MnFe5PtNi (No. 38) was studied in BEEF-vdW, where its electronic density of states near the Fermi level (within about 0.4 eV) equals 0.870 states/eV per atom, its spin polarization P close to the Fermi level equals -49.92 % and its largest single-site spin moment (m_max) equals 3.384 μ_B.

Strontium at the calcium position in Ca2PdAl3 (No. 194) (1-in-12 replacement) was studied in DFT-LDA, where its electronic density of states near the Fermi level (within about 0.4 eV) equals 0.442 states/eV per atom.

Within r²SCAN+SOC, aluminum at the silicon position (site 1 of 2) in Nb3WSi2C6 (No. 156) (1-in-6 replacement) is found to have an electronic density of states near the Fermi level (within about 0.4 eV) of 0.388 states/eV per atom.

Ti2C (No. 189) was studied in r2SCAN meta-GGA, where its electronic density of states near the Fermi level (within about 0.4 eV) equals 0.627 states/eV per atom.

CoNi3Al4 (No. 123) was studied in r2SCAN meta-GGA, where its electronic density of states near the Fermi level (within about 0.4 eV) equals 0.379 states/eV per atom, its spin polarization P close to the Fermi level equals -1.44 % and its largest single-site spin moment (m_max) equals 1.040 μ_B.

A neutral Y vacancy in YRuRh2C (P4/mmm) (30-atom cell) was studied in DFT (PBEsol) (remark: doubtful: the average over energy may be far from the value at the Fermi level itself, and can even change the other way), where its electronic density of states near the Fermi level (within about 0.4 eV) equals 0.679 states/eV per atom.

Boron at the nitrogen position (next to 6 Nb) in ZrNb3N4 (No. 187) (1-in-16 replacement) was studied in r2SCAN meta-GGA, where its electronic density of states near the Fermi level (within about 0.4 eV) equals 0.323 states/eV per atom.

Bi substituting for Hf (3-fold site) in Sc2Hf3N4 (P-3m1) (1 in 12) was studied in DFT (PBEsol), where its electronic density of states near the Fermi level (within about 0.4 eV) equals 0.294 states/eV per atom.

A neutral indium-on-vanadium antisite defect in VNi5In (No. 123) (periodic cell with 28 atoms) was studied in DFT-LDA, where its electronic density of states near the Fermi level (within about 0.4 eV) equals 0.624 states/eV per atom.

Within r²SCAN+rVV10, manganese at the titanium position in L21 TiCu2Al (1-in-8 replacement) is found to have an electronic density of states near the Fermi level (within about 0.4 eV) of 0.371 states/eV per atom, a spin polarization P close to the Fermi level of 8.28 %, a net spin magnetisation per cell of 4.811 μ_B and a largest single-site spin moment (m_max) of 3.968 μ_B.

Within DFT (PBEsol), YScIn2N4 (Cmmm) is found to have an electronic density of states near the Fermi level (within about 0.4 eV) of 0.085 states/eV per atom.

Y6RuIn2 (No. 157) was studied in TM, where its electronic density of states near the Fermi level (within about 0.4 eV) equals 1.216 states/eV per atom.

Within r2SCAN meta-GGA, Ca8Ir8SO27 (No. 5) is found to have an electronic density of states near the Fermi level (within about 0.4 eV) of 0.648 states/eV per atom.

Within SG4, zinc at the cobalt position in SrCo2Al9 (No. 191) (1-in-4 replacement) is found to have an electronic density of states near the Fermi level (within about 0.4 eV) of 0.307 states/eV per atom.

A neutral sulfur vacancy (next to 3 Ta) in Hf2TaS2Se4 (No. 156) (periodic cell with 36 atoms) was studied in mBEEF, where its electronic density of states near the Fermi level (within about 0.4 eV) equals 0.221 states/eV per atom.

CaPdIn5 (No. 123) was studied in vdW-DF3-opt2, where its electronic density of states near the Fermi level (within about 0.4 eV) equals 0.370 states/eV per atom.

S substituting for O in RuO3 (P6322) (1 in 18) was studied in r2SCAN meta-GGA, where its electronic density of states near the Fermi level (within about 0.4 eV) equals 0.484 states/eV per atom.

Ag2PO4 (No. 70) was studied in SOGGA, where its electronic density of states near the Fermi level (within about 0.4 eV) equals 0.344 states/eV per atom.

NbMoN2 (No. 194) was studied in DFT (PBEsol), where its electronic density of states near the Fermi level (within about 0.4 eV) equals 0.286 states/eV per atom.

Nb10Sn7 (No. 162) was studied in WC, where its electronic density of states near the Fermi level (within about 0.4 eV) equals 0.661 states/eV per atom.

Within TM, tin at the aluminum position in NiZnAl4 (No. 70) (1-in-16 replacement) is found to have an electronic density of states near the Fermi level (within about 0.4 eV) of 0.291 states/eV per atom.

Hf2ZrNbN4 (No. 166) was studied in r²SCAN+SOC (remark: doubtful), where its electronic density of states near the Fermi level (within about 0.4 eV) equals 0.341 states/eV per atom.

AlB2-type VB2 was studied in revTPSS, where its electronic density of states near the Fermi level (within about 0.4 eV) equals 0.393 states/eV per atom.

Within r²SCAN+SOC, the neutral nitrogen self-interstitial in Hf6TiN7 (No. 148) (periodic cell with 28 atoms) is found to have an electronic density of states near the Fermi level (within about 0.4 eV) of 0.277 states/eV per atom.